Calculated properties

| compound | space group | case | theory | remark | result | measured |
|---|---|---|---|---|---|---|
| Bi2FeAlO6 | R3 | +2% biaxial strain in the (0001) plane | DFT-r2SCAN | not the ground state | lattice constant a 5.592 Å; lattice constant c 13.52 Å; density 8.120 g/cm³; mean distance to the nearest neighbour 1.998 Å; shortest distance from Al to its first shell of neighbours 1.894 Å; longest distance from Al to its first shell of neighbours 2.005 Å | - |
| ReWO6 | P4/mmm | - | DFT-PBEsol | - | density of states at the Fermi level 0.165 states/eV per atom | - |
| molybdenum(IV) sulfide | - | two-dimensional crystal, uniaxial strain of +0.8% in the sheet plane, transverse to the shortest primitive vector | non-SCC DFTB+LJ (tight binding) | - | energy relative to the unstrained cell 0.845 meV/atom; uniaxial stress, positive in tension 1.081 N/m | - |
| Na2LiFeF6 | P-3m1 | - | AM05 | - | volume 13.0 Å³ per atom | - |
| TiTaC2 | C2/m | +0.75% uniaxial strain along [001] | DFT-PBEsol | - | density of states within about 0.2 eV of the Fermi level 0.288 states/eV per atom; energy relative to the unstrained cell 0.806 meV/atom; uniaxial stress, positive in tension 3.803 GPa | - |
| NaSnP | P63mc | - | DFT-HSE06 | - | theoretical smallest direct gap 1.660 eV | - |
| In2Ba3O6 | I4/mmm | - | AM05 | - | hole mass (harmonic mean over directions) 1.169 m_e | - |
| GdLi3Cl6 | C2/c | - | PBE+U | - | theoretical gap between filled and empty bands at the mesh's k-points, which can be wider than the band gap (0 if under 0.1 eV) 4.81 eV | - |
| WZrS3Se | P3m1 | at 6 GPa | rev-vdW-DF2 | - | lattice constant a 3.386 Å; lattice constant c 11.31 Å; density 6.662 g/cm³; mean distance to the nearest neighbour 2.490 Å; shortest distance from W to its first shell of neighbours 2.424 Å; longest distance from W to its first shell of neighbours 2.566 Å | - |
| LuTaO4 | Cmmm | - | DFT-PBE | without LO-TO splitting | top optical phonon 789 cm⁻¹ | - |
| AuCrO2 | R-3m | pressure: 10 GPa | DFT-r2SCAN | - | net moment 0.75 μB per atom | - |
| NbHf3O8 | Pmm2 | - | SevenNet-l3i5 (machine-learned potential) | - | energy of formation -3.17 eV per atom | - |
| rocksalt strontia | Fm-3m | - | SevenNet-l3i5+D3(BJ) (machine-learned potential) | - | shear modulus (Hill average) 57.49 GPa; Young's modulus (Hill average) 141.1 GPa; elastic constant C11 178.8 GPa; elastic constant C12 40.04 GPa; elastic constant C44 50.69 GPa; Poisson's ratio (Hill average) 0.227 | shear modulus = 59 GPa (cubic, polycrystal, 293 K), Young's modulus = 142.3 GPa (300 K, Hill average of single-crystal elastic constants), C11 = 173 GPa, C12 = 45 GPa (NaCl type, single crystal, 298 K, adiabatic), C44 = 59.5 GPa (single crystal, 200 K), Poisson's ratio = 0.21 |
| antiperovskite AlLa3C | - | +3.6% shear, axes [110] and [001] | SevenNet-l3i5 (machine-learned potential) | - | energy relative to the unstrained cell 2.522 meV/atom; shear stress 0.795 GPa | - |
| WTaS2Se2 | P3m1 | -1.6% isotropic strain within the (0001) plane | vdW-DF-cx | - | theoretical band gap 0.00 eV | - |
| Fe2Pt2Pd3 | I4/mmm | - | DFT-PBE | - | net moment 1.01 μB per atom | - |
| Ni2W | I4/mmm | - | DFT-PBE | - | density 13.32 g/cm³; mean distance to the nearest neighbour 2.530 Å; lattice constant a 3.096 Å; lattice constant c 7.838 Å; mean distance from the W site to its 10 nearest neighbours 2.570 Å | - |
| K4OI2 | I4/mmm | +2% isotropic strain within the (100) plane | DFT-PBE | - | volume 37.5 Å³ per atom | - |
| InGaN2 | P3m1 | +3% biaxial strain in the (11-20) plane | DFT-PBE | - | volume 14.5 Å³ per atom | - |
| Au4N3Cl3 | C2 | under uniaxial strain of +3% in the [010] direction | PET-OMat-S (machine-learned potential) | - | volume 20.1 Å³ per atom | - |
| Ga2AlPAs2 | P3m1 | - | DFT (LDA) | - | energy of formation -0.42 eV per atom | - |
| Al2GaInN4 | Pm | (001) in-plane biaxial strain of +2%, no out-of-plane cell relaxation | HSE06@PBE | - | theoretical smallest direct gap 2.534 eV | - |
| Cu2Sb2Se5 | P-3m1 | - | DFT (LDA) | doubtful | density of states within about 0.2 eV of the Fermi level 0.582 states/eV per atom | - |
| RuCo7 | Im-3m | - | DFT-PBE | - | theoretical band gap 0.00 eV | - |